compound & space group & case & method & remark & log10 of the equilibrium pairing constant (the pairs' concentration over the product of the lone atoms', all per host atom, in dilute solution at 100 °C) & log10 of the equilibrium pairing constant (the pairs' concentration over the product of the lone atoms', all per host atom, in dilute solution at 400 °C) \\
\hline
W (tungsten) & Im$\bar{3}$m & substitutional-interstitial Al-O pair (Al on the W site), 108-atom host supercell & DFT-r2SCAN & not checked against measurements; the interaction reaches far, so further shells and periodic images may matter; only an order of magnitude, with no vibrational entropy & 20.8 & 11.5 \\
Mo (molybdenum) & Im$\bar{3}$m & substitutional-interstitial Ru-O pair (Ru on the Mo site), 108-atom host supercell & PBEsol on rescaled r²SCAN geometries & not checked against measurements; the interaction reaches far, so further shells and periodic images may matter; only an order of magnitude, with no vibrational entropy & 4.0 & 2.8 \\
Cu (copper) & Fm$\bar{3}$m & substitutional-interstitial Rh-N pair (Rh on the Cu site), 108-atom host supercell & PBEsol on rescaled r²SCAN geometries & not checked against measurements; only an order of magnitude, with no vibrational entropy & 2.9 & 2.0 \\
Rh & Fm-3m & Cu-C pair (Cu on Rh's site and interstitial C), 108-site supercell & DFT-r2SCAN & not checked against measurements; only an order of magnitude, with no vibrational entropy & 3.0 & 2.2 \\
Ru (ruthenium) & P6$_3$/mmc & complex of an interstitial N atom and a substitutional S_Ru defect, 96-atom host supercell & PBEsol on rescaled r²SCAN geometries & not checked against measurements; the interaction reaches far, so further shells and periodic images may matter; only an order of magnitude, with no vibrational entropy & 13.0 & 7.3 \\
Co (cobalt) & Fm$\bar{3}$m & C_i-O_i defect pair, 108-atom host supercell & DFT-r2SCAN & not checked against measurements; r2SCAN overstates cobalt's moment; only an order of magnitude, with no vibrational entropy & 1.9 & 1.8 \\
CuAl$_2$ (copper dialuminide) & I4/mcm & substitutional-interstitial Ru-C pair (Ru on the Cu site), θ-phase supercell with 96 lattice sites & RPBE on rescaled r²SCAN geometries & not checked against measurements; only an order of magnitude, with no vibrational entropy & 3.0 & 2.3 \\